Computed values

Task: estimate the DFT (r2SCAN) result for RuOsPO5 (No. 15).
Answer: mean bond length at the Os site for 6-fold coordination 2.091 Å and mean bond length at the Ru site for 6-fold coordination 2.100 Å